SevenNet-0 (machine-learned potential) gives Y5Rh2O12 (C2/m) a θD from the mean sound velocity of 427.6 K.
PBEsol predicts that Al5Ni2Nb (I4/mmm) has a compression modulus of 146 GPa.
PBEsol gives the (0 1 0) surface of GaInSb2 (Pmc21) (7.7 Å film) an electron affinity (EA) of 4.1 eV.
r2SCAN gives a neutral Li_{Bi} center in BiSn2LiSe4 (P2/m) (32-atom cell, from the pure elements) a formation energy of -1.4 eV.
In the lab, Cu3Pd (Pm-3m) shows a = 3.722 Å (L1_2). r2SCAN gives L12 Cu3Pd (Pm-3m) a lattice constant a of 3.672 Å, a density of 9.963 g/cm³, a ⟨dNN⟩ of 2.596 Å and a shortest interatomic distance of 2.596 Å.
PBEsol predicts that a neutral C_{i} center in Si6C5Ge (C222) (72-atom cell, from the pure elements) (remark: doubtful: the cell isn't fully relaxed) has a formation energy of 3.8 eV.
r2SCAN+D3(BJ) predicts that a neutral V_{Au} center in AuK2Br4 (P4/mmm) (28-atom cell) has a mean density of states in a window of roughly ±0.4 eV centred on EF of 0.275 states/eV per atom.
PBEsol predicts that the (100) surface of YGe (Pnma) (3.9 Å film) has a surface energy γ of 1.7 J m⁻².
HSE06 predicts that AlIn4PSb4 (Imm2) has a computed lowest direct bandgap of 0.425 eV.
r2SCAN predicts that a neutral Ce vacancy in CeO (Fm-3m) (32-atom cell) has an average outward displacement of the defect's nearest neighbors of 0.051 Å and a maximum change in position of a host atom of 0.051 Å.
optB88-vdW gives a neutral Cd vacancy (site 3 of 6) in Cd6ZnSe3Te4 (P1) (28-atom cell, from the pure elements) (remark: doubtful: it includes the strain energy of another functional's geometry) a formation energy of 2.6 eV.
LDA predicts that TiZr2TaSe8 (P2/m) has a mean density of states in a window of roughly ±0.4 eV centred on EF of 0.409 states/eV per atom.